First-principles data

- monoclinic GaAlO3, (100) face, 17.5 Å thick film: DFT-PBEsol average nearest-neighbor distance 1.845 Å, film thickness measured between the outermost atomic centers 15.68 Å, shortest interatomic distance d_min 1.810 Å
- rhombohedral Hf8C5 in R-3m, no. 166, Ti_Hf defect (3-fold site), site fraction 1/16: DFT (LDA) mean density of states in a window of roughly ±0.4 eV centred on EF 0.417 states/eV per atom
- zinc-blende AlP in F-43m, (110) surface, 9.7 Å film: WC EA 4.74 eV
- hexagonal praseodymium in P6_3/mmc, no. 194: DFT (LDA) net magnetic moment μ 1.82 μB per atom